DFT results

We ran r2SCAN on AgAl4 in No. 166 (+2% axial strain along [11-20] at fixed cross-section) and found that its wavenumber of the lowest-lying optical phonon at the Brillouin zone centre (negative if imaginary) is 72.97 1/cm.
We ran r2SCAN+SOC on LaPtNAs in No. 129 and found that its mean density of states in a window of roughly ±0.2 eV centred on EF is 0.367 states/eV per atom.
We ran PBEsol on Ti4N2AsSb in No. 187 and found that its V/N is 13.3 Å³/atom.
When AuSb in No. 194 is calculated with PET-OMat-S (machine-learned potential), the enthalpy of formation is -0.04 eV per atom.
When ZnSiPSb in No. 9 (-1.5% equibiaxial strain in (001)) is calculated with r2SCAN (remark: without LO-TO splitting), the highest optical phonon frequency at Γ is 465 1/cm.
We ran PBEsol on Sc2InGaN4 in No. 12 and found that its enthalpy of formation is -0.97 eV per atom.
When NiAs-type SnCu in P63/mmc (+2% biaxial strain in the (0001) plane, other dimensions held) is calculated with HSE06 (remark: without LO-TO splitting), the highest optical phonon frequency at Γ is 218 1/cm.
We ran r2SCAN+SOC on ordered In0.75Al0.25Sb in No. 6 and found that its V/N is 33.6 Å³/atom.
When V3S4Se2 in No. 156 is calculated with r2SCAN+D3(BJ), the density is 4.415 g/cc, the mean NN distance is 2.381 Å, the lattice parameter a is 3.301 Å, the c is 17.50 Å and the ⟨d⟩ from the V site to its 6 NNs is 2.399 Å.
When B7NP6 in No. 119 is calculated with LDA (remark: doubtful: it includes the strain energy of another functional's geometry), the enthalpy of formation is -0.40 eV per atom.
When Na2PdSe2 in No. 36 is calculated with r2SCAN, the mean electronic dielectric constant ε∞ is 7.274 and the direction-averaged n(0) is 2.697.
When CdIn2TeSSe2 in No. 1 is calculated with HSE06 (remark: doubtful: it includes the strain energy of another functional's geometry), the ΔH_mix relative to CdIn2S2Se2 (C2) and CdIn2Te2Se2 (C2) is 3.524 meV/atom.
We ran r2SCAN+SOC on HfV5 in P-3m1 and found that its mean density of states in a window of roughly ±0.2 eV centred on EF is 1.508 states/eV per atom.
We ran r2SCAN+SOC on SrAl2 in No. 141 and found that its mean density of states in a window of roughly ±0.2 eV centred on EF is 0.594 states/eV per atom.
When AlSiCN in P3m1 (-1.6% uniaxial strain along [11-20]) is calculated with r2SCAN, the strain energy is 3.775 meV/atom and the tension-positive uniaxial stress is -7.202 GPa.
When Heusler Co2MnSb in No. 225 (at a pressure of 6 GPa) is calculated with HSE06, the net magnetic moment μ is 1.50 μB per atom.
When CsH2N in No. 11 is calculated with evGW0@r2SCAN, the calculated band gap is 4.61 eV.
We ran r2SCAN+rVV10 on CaReBr5Cl in No. 1 (remark: not the ground state; doubtful) and found that its hole effective mass (harmonic mean over directions) is 2.051 mₑ.
When AlNbO4 in No. 119 is calculated with SCAN+rVV10, the V/N is 11.3 Å³/atom.
When KAlC2O6 in No. 148 is calculated with WC, the calculated smallest direct gap is 5.017 eV.
We ran HSE06+BSE on coesite (SiO2) in No. 15 and found that its binding energy of the lowest zero-momentum exciton is 1.016 eV and its index of refraction n at a wavelength of 589 nm accounting for electron-hole attraction is 1.642. Measurements on it find a refractive index of 1.52 (moganite, at 589 nm, mean index). Measurements on SiO2 (α-quartz, P3121) find an exciton binding energy of 0.6 eV (single crystal, approximate, absorption edge minus first exciton peak).
We ran DD-RSH-CAM on ScSbSe3 in No. 11 (-2% [100] uniaxial strain) and found that its calculated band gap is 1.19 eV.
We ran HSE06 on CoGe2 in No. 140 and found that its enthalpy of formation is 0.10 eV per atom.
We ran PET-OMat-S (machine-learned potential) on Co3Ag2Ni3 in No. 156 and found that its elastic modulus C44 is 35.06 GPa, its Hill-averaged Poisson ratio is 0.344, its aggregate compressional wave velocity VP is 4.950 km s⁻¹, its polycrystalline transverse sound velocity is 2.413 km s⁻¹ and its Debye characteristic temperature from elastic data is 346.4 K.